Calculated properties

amorphous InGaZnO4, O atom (bonded to 1 In, 1 Ga and 1 Zn; 2.63 Å from the defect) at interstitial H (charge -1; as H on metal; nearest metals Ga at 1.8 Å, In at 2.0 Å, Zn at 2.3 Å, Ga at 2.9 Å and In at 3.2 Å) | r²SCAN (remark: not checked against measurements; a learned potential made the glass; usually not the lowest form at this charge; includes a lasting rearrangement of the glass; without the cell's charged background, about 0.2 eV higher per unit of positive charge; with the core hole its sign may differ) | initial-state O 1s binding-energy shift (relative to its element's mean in the defect-free film): 0.16 eV | initial-state O 1s binding-energy shift (relative to the same atom without the defect): -0.14 eV